[r2SCAN+D4] (100)-oriented Cd2OSe surface [Pnma], 9.0 Å film (remark: doubtful: it includes the strain energy of another functional's geometry): surface formation energy = 0.58 J m⁻²
[DFT-PBEsol] W4Mo4Cr [Fmmm]: enthalpy of formation = 0.03 eV atom⁻¹
[DFT-PBEsol] KInSbH [R3m]: K0 = 23 GPa
[DFT-r2SCAN] TaIrZn2 intermetallic [I-4m2], (100)-oriented surface, 4.2 Å film (remark: doubtful): work function = 4.11 eV
[r2SCAN+rVV10] strontium gold phosphide (SrAuP) [P-6m2]: density of states N(E) averaged over approximately EF ± 0.2 eV = 0.238 states/eV per atom, mean magnitude of the group velocity on the Fermi surface = 4.004 10⁵ m/s
[DFT (LDA)] TiMo2SiC4 [P3m1], (11-20) surface, 8.3 Å film: ionisation energy = 4.52 eV
[DFT-PBEsol] Sr5AgO6 [C2/m]: density of states N(E) averaged over approximately EF ± 0.4 eV = 0.358 states/eV per atom
[DFT-HSE06] Ga4SiO8 [C2/m], (001) surface, 7.5 Å film: ionisation energy = 7.72 eV
[r2SCAN+D3(BJ)+SOC] strontium platinum aluminum germanide (Sr2Pt4AlGe3) [P-4m2], neutral Pt vacancy (V_{Pt}) (site 1 of 3), 30-atom cell, from the pure elements (remark: doubtful: it includes the strain energy of another functional's geometry): defect formation enthalpy ΔHf = 1.29 eV
[DFT-PBEsol] Bi2Sb2STe5, neutral Bi vacancy (V_{Bi}) (next to 2 S and 4 Te) in a sheet, 20-atom cell (remark: doubtful: the cell, or its vacuum, may be too small for this result): total magnetic moment per cell = 0.314 μ_B, highest spin magnetic moment among all atomic sites = 0.028 μ_B
[vdW-DF3-opt1] (11-20)-oriented Al2AsSb surface [P3m1], 10.4 Å film (remark: doubtful: it includes the strain energy of another functional's geometry): surface formation energy = 0.64 J m⁻²
[DD-r2SCANH] ScPbIO6 [P312]: calculated widest band gap in the vicinity of the Fermi level = 4.135 eV, calculated energy of the lowest unoccupied state relative to the highest occupied state = 4.135 eV